When ScPdNS in P4/mmm, tetragonal is calculated with mBEEF, the ΔE<sub>f</sub> is -0.84 eV atom⁻¹.
When Sr<sub>2</sub>AgO<sub>2</sub>I in R-3m, rhombohedral is calculated with DFT (r2SCAN), the ΔE<sub>f</sub> is -2.11 eV atom⁻¹.
We ran hybrid DFT (HSE06) on cubic MoC in Fm-3m, cubic and found that its ΔE<sub>f</sub> is 0.17 eV atom⁻¹. Experimentally, MoC (phase not stated) has a formation enthalpy of -2 kcal/mol, or -0.0434 eV/atom (298 K).
We ran RPA@r²SCAN on CrFBr<sub>2</sub> in Immm, orthorhombic (remark: doubtful: it includes the strain energy of another functional's geometry) and found that its ΔE<sub>f</sub> is -1.68 eV atom⁻¹.
When TaW<sub>3</sub>S<sub>4</sub>Se<sub>4</sub> in Imm2, orthorhombic is calculated with PET-OMat-S (machine-learned potential) (remark: doubtful: it includes the strain energy of another functional's geometry), the ΔE<sub>f</sub> is -0.73 eV atom⁻¹.
We ran DFT (r2SCAN) on the vanadium tantalum carbide VTa<sub>5</sub>C<sub>6</sub> in C2/m, monoclinic and found that its ΔE<sub>f</sub> is -0.69 eV atom⁻¹.
When the lutetium copper nitride Lu<sub>2</sub>CuN<sub>3</sub> in Immm, orthorhombic is calculated with DFT (r2SCAN), the ΔE<sub>f</sub> is -1.09 eV atom⁻¹.
We ran hybrid DFT (HSE06) on Ta<sub>2</sub>CoZn intermetallic in P4/mmm, tetragonal (remark: doubtful: the reference from which the result counts may be unsound) and found that its ΔE<sub>f</sub> is 0.13 eV atom⁻¹.
We ran hybrid DFT (HSE06) on Co<sub>2</sub>Ag<sub>3</sub>Ni<sub>3</sub> intermetallic in Amm2, orthorhombic (remark: doubtful: it includes the strain energy of another functional's geometry) and found that its ΔE<sub>f</sub> is 0.13 eV atom⁻¹.
We ran DFT (r2SCAN) on ZnBe<sub>2</sub>S<sub>2</sub>Se in C222, orthorhombic and found that its ΔE<sub>f</sub> is -0.77 eV atom⁻¹.
We ran hybrid DFT (HSE06) on Li<sub>2</sub>SrGeSe<sub>4</sub> in I-42m, tetragonal and found that its ΔE<sub>f</sub> is -1.27 eV atom⁻¹.
We ran DFT (LDA) on BiScOS<sub>2</sub> in P4/nmm, tetragonal (remark: doubtful: it includes the strain energy of another functional's geometry) and found that its ΔE<sub>f</sub> is -1.60 eV atom⁻¹.
We ran hybrid DFT (HSE06) on ordered ZnAlSi<sub>0.5</sub>Ge<sub>0.5</sub>O<sub>4</sub>F in C2, monoclinic and found that its ΔE<sub>f</sub> is -2.48 eV atom⁻¹.
We ran MS1 on In<sub>2</sub>PbCl<sub>2</sub>Br<sub>2</sub> in C2/m, monoclinic (remark: doubtful: it includes the strain energy of another functional's geometry) and found that its ΔE<sub>f</sub> is -0.83 eV atom⁻¹.
We ran HSE06+D3(BJ) on Hf<sub>3</sub>S<sub>3</sub>Se<sub>2</sub>Te in P3m1, trigonal (remark: doubtful: it includes the strain energy of another functional's geometry) and found that its ΔE<sub>f</sub> is -1.59 eV atom⁻¹.
We ran DFT (r2SCAN) on the chromium platinum phosphide CrPt<sub>5</sub>P in P4/mmm, tetragonal (spins ferromagnetic) and found that its ΔE<sub>f</sub> is -0.42 eV atom⁻¹.